| Formula | System | Theory | Remark | Result |
|---|---|---|---|---|
| polar Pca2_1 ZrO₂(001) slab between the (110) faces of two aluminum electrodes shorted together | 8 cation planes thick, fcc Al strained to fit the film, abrupt single-domain model, polarization counted from cubic fluorite, polarized from bottom to top, with one O moved from the film's outermost layer into the electrode at the bottom interface, one per 80 Å², neutral cell, planes counted from the interface that the polarization points away from | r2SCAN+rVV10 | not checked against measurements; the electrode is strained by up to 6.5%; an electrode reconstructed | Fermi-level density of states of cation layer 1 0.12 per eV per cation; Fermi-level density of states of cation layer 2 0.0069 per eV per cation; Fermi-level density of states of cation layer 3 0.00086 per eV per cation; Fermi-level density of states of cation layer 4 0.00013 per eV per cation; Fermi-level density of states of cation layer 5 0.00017 per eV per cation; Fermi-level density of states of cation layer 6 0.0024 per eV per cation |
| Sn_Ga near the a-Al₂O₃/a-InGaZnO₄ interface | within a-InGaZnO₄, 0.4 Å beyond interface 2, first shell of 5 O | r2SCAN | one site in one model; shallow levels aren't counted | stable charge state q for any EF in the a-InGaZnO₄ gap 1 e |